First-principles data

Crystal	Symmetry	Case	Method	Remark	Result
La2Au6Si	P-3m1	-	r²SCAN	-	density of states within about 0.2 eV of the Fermi level 0.463 states/eV per atom
Sr2SiGeH12	R-3m	+2.4% biaxial strain in the (0001) plane	SOGGA	-	volume 10.1 Å³/atom
NiAs-type BaO	P63/mmc	biaxial ε∥ = -1%, (10-10) plane	r²SCAN+D4	-	energy relative to the unstrained cell 2.003 meV/atom; mean in-plane stress, positive in tension -1.382 GPa
Zr4RuPd	P4/mmm	-	r²SCAN	-	density of states within about 0.2 eV of the Fermi level 0.765 states/eV per atom
Ga4C2SSe	I-4	on the lattice of Al4C2SSe	r²SCAN	-	computed smallest direct gap 1.719 eV
W3TiC2Ge2	P3m1	-	r²SCAN	-	volume 13.3 Å³/atom
Ni9ZnSb2	P4/mmm	-	r²SCAN+rVV10	-	density of states within about 0.4 eV of the Fermi level 0.583 states/eV per atom; spin polarisation near the Fermi level -18.81 %; largest spin moment on one atom 0.530 μB
Ca7In3O2	Cmmm	pressurized to 0.5 GPa	r²SCAN	-	volume 23.5 Å³/atom
W4Ir2PtAg	Pmm2	+1% (001) biaxial strain, out-of-plane dimension fixed	r²SCAN	-	density of states within about 0.2 eV of the Fermi level 0.506 states/eV per atom; energy relative to the unstrained cell 6.995 meV/atom; mean in-plane stress, positive in tension 7.261 GPa
MnFe3Si4	R3	biaxial ε∥ = +0.8%, (0001) plane	GGA-PBEsol	-	volume 11.0 Å³/atom
Cd2Sc3AlO8	R-3m	-	LAK	doubtful: it includes the strain energy of another functional's geometry	formation energy -3.06 eV/atom
Ca4SbBr5	C2/m	-1.5% uniaxial deformation along [010]	HSE	-	volume 34.0 Å³/atom